With r²SCAN+rVV10, we obtain for a neutral Bi atom on Si's site in biaxially strained H-passivated Si(001)-2×1 (ε = −3.0%) (2.22 nm² surface cell) (remark: this method missed its lab check; a state is metallic, and so sensitive to the k-mesh; the dopant has lost some of that site's bonds) a segregation energy from the ninth atomic layer to the top atomic layer (negative if favourable) of -0.33 eV.
With dielectric-dependent r²SCAN hybrid on r²SCAN geometries, we obtain for Nb on Si's site at the Si core of the 90° Shockley partial in SiC (space group F-43m) (Burgers vector 1/6⟨112⟩, line along ⟨110⟩, glide plane (111), core structure: glide set, with the double-period reconstruction, one defect per 12.3 Å of line) (remark: the same calculation in r2SCAN missed its lab check in Si) a binding energy to the dislocation (positive if they attract, charge +1) of 0.96 eV.
With HSE06 (partly with r²SCAN force constants) + T-matrix and Boltzmann transport, we obtain for Bi substituting for Si (Bi_Si) in beta-silicon nitride (space group P6₃/m) (defect charge -1, off-center Bi resembling an interstitial next to a vacancy, scattering by free carriers excluded, 1e20 defects per cm³, mean over crystal directions) (remark: the same calculation in r2SCAN missed its lab check on dopants that give free carriers; the defect's scattering is probably a little low; this method makes the pure crystal's conductivity far too high) a lattice thermal conductivity at 200 K of 60.3 W/(m K), a lattice thermal conductivity at 400 K of 44.1 W/(m K) and a lattice thermal conductivity at 600 K of 35.2 W/(m K).
Calculations on dissolved Be in TaSi2 (space group P6222) (rich limits set by the pure elements or spontaneous vacancies, ignoring other compounds) with PBEsol on r²SCAN geometries (remark: not checked against measurements) yield an equilibrium activation energy of diffusion as an interstitial, from its most stable site (Ta-rich) of 3.76 eV and an equilibrium activation energy of diffusion as an interstitial, from its most stable site (Si-rich) of 2.89 eV.
Calculations on the aqueous equilibrium [Ce(C3H2O4)2(H2O)4]⁻ ⇌ [Ce(C3H2O4)2(OH)(H2O)2]²⁻ + H2O + H⁺ (ligand, in any protonation state: malonate) with LC-ωPBE-D3(BJ)/SMD//B3LYP-D4 with no outer waters and a literature proton hydration energy (remark: the same calculation in ωB97M-V/SMD missed its lab check; the method's mean absolute error on like measurements is 4.1 log units) yield a pKa at 25 °C of 14.2.
Calculations on an N atom (in NH2; bonded to 2 H, and to 2 Zn of the surface) of the adsorbed product of the step OH* + NH3 → NH2* + H2O on hydroxylated wurtzite ZnO(0001) with a bridging OH density of 5.6 × 10¹⁴ cm⁻² (coverage 0.92 × 10¹⁴ cm⁻²) with r²SCAN ΔSCF on r²SCAN+rVV10 geometries (remark: not checked against measurements; the slab has an unscreened polarization field; the product may have lower forms) yield a core-level N 1s binding-energy shift (relative to N bonded to 3 H in gaseous NH3) of -4.26 eV, an initial-state part of the N 1s shift (relative to N bonded to 3 H in gaseous NH3) of -1.19 eV and a final-state (screening) part of the N 1s shift (relative to N bonded to 3 H in gaseous NH3) of -3.07 eV.
With r²SCAN ΔSCF on r²SCAN+rVV10 geometries, we obtain for a Cl atom (in Cl3Ti; bonded to Ti; one of 3 alike) of the adsorbed product of the step O-H* + TiCl4 → O-TiCl3* + HCl on fully oxygen-covered TiN(111), with the O adatoms extending the N sublattice and a third of them carrying H (coverage 1.08 × 10¹⁴ cm⁻²) (remark: not checked against measurements; an idealized termination; the product may have lower forms) a core-level Cl 2p3/2 binding-energy shift (relative to Cl bonded to Ti in gaseous TiCl4, after adding the adsorbate-free surface's work function) of -4.62 eV, an initial-state part of the Cl 2p3/2 shift (relative to Cl bonded to Ti in gaseous TiCl4, after adding the adsorbate-free surface's work function) of -2.44 eV and a final-state (screening) part of the Cl 2p3/2 shift (relative to Cl bonded to Ti in gaseous TiCl4, after adding the adsorbate-free surface's work function) of -2.18 eV.
With r²SCAN with a full core hole, we obtain for an O atom (neighbours In at 2.04 Å (which has 5 O), In at 2.10 Å (5 O), In at 2.11 Å (5 O), In at 2.44 Å (7 O)) in non-crystalline In–Ga–Zn oxide with [In]:[Ga]:[Zn] = 4:1:1 (defect-free quenched model 7 in its rearranged, lower-energy state, convolved with a 1 eV broadening function, energy axis calibrated on the observed ZnO peak) (remark: such values missed their lab check; a learned potential made the glass) an onset of the O K-edge absorption (where the cross-section reaches 0.25 Mb) of 531.85 eV, a centroid of the O K-edge absorption (over 528 to 548 eV) of 538.38 eV, a peak energy of the O K-edge absorption (1st of 3 peaks) of 533.4 eV, a peak energy of the O K-edge absorption (2nd of 3 peaks) of 539.2 eV and a peak energy of the O K-edge absorption (3rd of 3 peaks) of 543.5 eV.
Calculations on the reaction NH2N(CH3)2(g) → NH2* + N(CH3)2* (dissociative adsorption; NH2 goes to the In rest atom and N(CH3)2 to the In adatom) at an adatom and the nearest rest atom (bare In and bare In) on bare InN(0001)-2×2 surface with In adatoms (surface cell area 1.30 nm²) with HSE06-D3(BJ)//r²SCAN+rVV10 (remark: not checked against measurements; its electronic state is in doubt) yield a reaction energy (from the separated reactants to the product) of -2.77 eV.
With ωB97M-V//r²SCAN+rVV10, we obtain for the ligand transfer F* + BCl3 → Cl* + BFCl2, which hands Cl to a top Al atom (originally bonded to 5 F) on non-crystalline AlF₃ (surface unit cell of 1.39 nm²) (remark: not checked against measurements; one site of one small amorphous model) an adsorption energy before reaction (negative if bound) of -0.70 eV, a reaction energy (from the separated reactants to the separated products) of -0.32 eV, a reaction energy (from the separated reactants to the adsorbed products, before desorption) of -0.98 eV and a desorption energy of the gaseous product of 0.67 eV.
Calculations on Mg substituting for B (Mg_B) in c-boron nitride (charge 0, spin 1/2, about C3v symmetry, nucleus: N with 3 B at 1.50 to 1.51 Å and 1 Mg at 1.82 Å, 3.02 Å from the atom with the most spin, mean of 3 alike) with DFT-HSE06 yield a net p spin on the atom (in its PAW sphere) of 0.025 electrons.
With DFT-r2SCAN, we obtain for the Ti-F pair (Ti on Ru's site and F off-centre on a vacant Ru site) in Ru (space group P63/mmc) (96-site supercell, 3.58 Å apart, on lattice sites 4.27 Å apart, sharing 3 host neighbours, F beside 3 Ru) a shortest F-Ru distance of 2.13 Å and a displacement of F off the lattice site of 0.73 Å.
With DFT-r2SCAN, we obtain for the Si–Mg complex (Si_Hf–Mg_Hf) in polar orthorhombic hafnia (space group Pca2₁) (charge -3, C1 symmetry, local vibrational mode: the 2nd highest of 2, mainly a stretch of O-Si) (remark: may lie within the host's longitudinal optical band) a share of the mode's kinetic energy (on an O 1.67 Å from the defect's Si) of 0.60 and a share of the mode's kinetic energy (on the defect's Si) of 0.28.
Calculations on an O atom (in C5H7NiO2; bonded to C and Ni; one of 2 alike) of the adsorbed product of the step O-H* + Ni(acac)2 → O-Ni(acac)* + Hacac on α-cristobalite SiO₂(101) surface with 4.9 single silanol groups per nm² (coverage 0.61 × 10¹⁴ cm⁻²) with r²SCAN ΔSCF on r²SCAN+rVV10 geometries (remark: its lab check passed, but had no case like this; the product may have lower forms) yield a core-level O 1s binding energy (from the vacuum level of the adsorbate-free surface, calibrated to one measured line) of 537.55 eV, a core-level O 1s binding-energy shift (relative to the substrate's own line) of -0.43 eV, an initial-state part of the O 1s shift (relative to the substrate's own line) of 0.22 eV and a final-state (screening) part of the O 1s shift (relative to the substrate's own line) of -0.65 eV.
Calculations on the C_Ni–O_Ni defect pair, with both C and O off-center, in nickel monoaluminide (space group Pm3̄m) (CsCl type structure, 108-site supercell, 5.20 Å apart, on lattice sites 4.96 Å apart, sharing no host neighbours, C beside 1 Ni and 4 Al, O beside 4 Al and 1 Ni) with DFT-r2SCAN (remark: not checked against measurements; the lone C has another site of nearly the same energy; may include binding to the vacancies beside the guests) yield a binding energy (positive if they attract) of 0.072 eV.
With rev-vdW-DF2, we obtain for the elementary step CH₃OH* → CH₃O* + H* on O-covered Mo(110) with 8.0 preadsorbed O atoms per nm² (1.12 nm² surface supercell) a O-H distance in the transition state (breaking bond) of 1.25 Å, a magnitude of the transition state's imaginary frequency (rigid slab) of 1337 cm-1, a net Bader charge on the adsorbate in the transition state of -0.30 e and a zero-point correction to the forward barrier of -0.19 eV.